First-principles data

* orthorhombic intermetallic MnPt4Zn3 (Pmmm): PBEsol+DMFT calculated band gap 0.00 eV
* (010)-oriented orthorhombic intermetallic Ta3W2Mo3 surface (Immm), 11.2 Å thick film: LDA work function φ 4.59 eV
* Zr2Si (I4/mmm), (100) surface, 7.7 Å film: r²SCAN work function φ 3.48 eV
* Rh3Ga, (111) film, about 13 Å thick, with Pt for the outermost Ga: r²SCAN work function φ 5.27 eV